We ran DFT (r2SCAN) on ordered In0.5Sc0.5N (P-6m2, no. 187) and found that its ΔE relative to the P-3m1 ordered structure (50% unlike pairs) is 27.69 meV atom⁻¹.